Computed values

Sn4S3Se3Te2 (Pm), neutral missing tin atom (v(Sn)) (next to 2 S and 4 Se), 24-atom cell
functional: SOGGA11
average DOS within approximately ±0.4 eV of the Fermi level: 0.177 states/eV per atom